Computed values

Y6Te2Se (C2/m) by r2SCAN+rVV10 → average Bader volume per Y atom 23.8 Å³, average Bader volume per Te atom 39.0 Å³, average Bader volume per Se atom 30.4 Å³